Simulation summary

Formula; Space group; System; Method; Remark; Initial-state ΔE_B(S 2p) w.r.t. perfect crystal (one atom at r = 3.3 Å from defect center, higher-valued of 2 site types at this r) [eV]; Initial-state Mo 3d core-level binding energy shift relative to the pristine crystal for an atom 3.3 Å from the defect center [eV]; Initial-state S 2p core-level binding energy shift relative to the pristine crystal for an atom 3.4 Å from the defect center [eV]; Initial-state Mo 3d core-level binding energy shift relative to the pristine crystal for an atom 3.5 Å from the defect center [eV]; Initial-state S 2p core-level binding energy shift relative to the pristine crystal for an atom 3.6 Å from the defect center [eV]; Initial-state Mo 3d core-level binding energy shift relative to the pristine crystal for an atom 3.9 Å from the defect center [eV]
2H-molybdenum disulfide; P63/mmc, No. 194; Re replacing Mo adjacent to Se replacing S, 2H polytype, at the measured lattice, charge -1; r2SCAN meta-GGA; such values missed their lab check, which had only other elements; -0.28; -0.28; -0.22; -0.60; -0.33; -0.32